First-principles data

r2SCAN+SOC gives MgMnCu4Al2 in P4/mmm a magnetic anisotropy constant of -0.033 MJ/m³ and a magnetic anisotropy energy of -0.022 meV per magnetic atom.
r2SCAN+SOC gives cubic MnPd₂Au in No. 225 an orbital moments (spins along c, Mn) of 0.018 μB, an orbital moments (spins along a, Mn) of 0.016 μB and an orbital moments (spins along a, Au) of 0.009 μB.
r2SCAN gives triclinic PtAg₂Au₂ in No. 2 a field gradient Vzz (Pt) of 3.79 ×10²¹ V/m² and a field gradient's asymmetry (Pt) of 0.56.
r2SCAN predicts that tetragonal HgCo(SCN)₄ in No. 82 has a field gradient Vzz (C) of -3.47 ×10²¹ V/m².
HSE06 gives a F_Se center in chalcopyrite CuBSe₂ a transition level above valence band (+1/-1) of 1.08 eV, a transition level below conduction band (+1/-1) of 1.31 eV, a transition level above valence band (-1/-2) of 2.22 eV and a transition level below conduction band (-1/-2) of 0.17 eV.
r2SCAN predicts that Ti(AsO4)F in C2/c has a rms displacement along one axis at 0 K (Ti) of 0.041 Å, a rms displacement along one axis at 0 K (As) of 0.036 Å, a rms displacement along one axis at 0 K (O) of 0.061 Å and a rms displacement along one axis at 0 K (F) of 0.062 Å.
r2SCAN with HSE06 band edges predicts that a Ca_Hf center in polar orthorhombic HfO₂ in No. 29 (Δμ at the growth limit of lowest defect ΔHf) (remark: further charges may be stable) has a formation energy with Fermi level at valence band top (charge 0) of 3.82 eV, a formation energy with Fermi level at valence band top (charge -1) of 4.59 eV and a formation energy with Fermi level at valence band top (charge -2) of 5.71 eV.
HSE06+SOC predicts that holes in the valence band of rhombohedral ZnTiO₃ in No. 167 has a Seebeck coefficient at 300 K (doping 1e+18 per cm³) of 660 μV/K, a Seebeck coefficient at 300 K (doping 1e+19 per cm³) of 462 μV/K, a Seebeck coefficient at 300 K (doping 1e+20 per cm³) of 269 μV/K and a Seebeck coefficient at 300 K (doping 1e+21 per cm³) of 116 μV/K.
r2SCAN predicts that Pd2Pt5Zn2 in C2/m has a field gradient's asymmetry (Pd) of 0.15.
r2SCAN predicts that the 193Ir Mössbauer spectrum of Ti2Mn2IrPtAl2 in P-4m2 has a quadrupole splitting (Ir) of -0.43 mm/s, a field gradient Vzz (Ir) of -2.81 ×10²¹ V/m² and a field gradient's asymmetry (Ir) of 0.00.
r2SCAN+SOC predicts that holes in the valence band of orthorhombic KCaF₃ in No. 62 (remark: The holes are so heavy that they may hop rather than move in bands, which the calculation assumes) has a highest power factor over relaxation time (300 K) of 12 ×10¹⁰ W/(m K² s), a highest power factor over relaxation time (600 K) of 13 ×10¹⁰ W/(m K² s) and a highest power factor over relaxation time (900 K) of 13 ×10¹⁰ W/(m K² s).
r2SCAN+rVV10 with HSE06 band edges predicts that a La_Hg center in cubic HgCd₃Te₄ in No. 215 (remark: further charges may be stable) has a transition level above valence band (+1/0) of 1.11 eV.
r2SCAN predicts that orthorhombic La₂Rh₄IrB₄ in No. 69 has a quadrupole coupling size (Ir) of 398 MHz and a highest NQR line (Ir) of 225 MHz.
r2SCAN shifted to the HSE06 gap gives Li4Sc3PuS8 in R-3m an onset of direct absorption at 10 per μm of 2.71 eV.
HSE06+SOC predicts that monoclinic K₃BAs₂ in No. 15 has a undoped Seebeck coefficient (900 K) of -577 μV/K.
r2SCAN+rVV10 predicts that monoclinic Na₂CePaSe₄ in No. 10 has a states at Fermi level with spin-orbit coupling of 0.42 per eV per atom.
r2SCAN+SOC gives monoclinic Sc₈CoPd₂ in No. 12 a magnetic anisotropy constant of 0.032 MJ/m³ and a magnetic anisotropy energy of 0.045 meV per magnetic atom.
r2SCAN gives tetragonal RbIrCdIn₂ in No. 123 a quadrupole coupling size (Ir) of 10.5 MHz and a highest NQR line (Ir) of 5.23 MHz.
HSE06 predicts that Yb2CuWO6 in C2/m has a sizes of the largest moments within atomic spheres (Yb) of 0.54 μB.
r2SCAN predicts that tetragonal SrIrGa₆ in No. 123 has a field gradient Vzz (Ir) of 3.73 ×10²¹ V/m² and a field gradient's asymmetry (Ir) of 0.00.
r2SCAN predicts that gold-197 Mössbauer spectra of triclinic CuAg₉Au₂ in No. 2 has a quadrupole splitting (Au) of 0.24 mm/s.
r2SCAN predicts that hexagonal IrNb₃Te₆ in No. 182 has a field gradient Vzz (Ir) of -6.22 ×10²¹ V/m², a field gradient's asymmetry (Ir) of 0.00, a quadrupole coupling size (Ir) of 123 MHz and a highest NQR line (Ir) of 61.4 MHz.
r2SCAN gives AgScP2O7 in P21/c (at 300 K) a frequency below which heat is carried in 100 nm grains (90%) of 479 cm-1.
r2SCAN gives hexagonal K₃NaOs₂O₉ in No. 194 a quadrupole coupling size (Os) of 251 MHz and a highest NQR line (Os) of 144 MHz.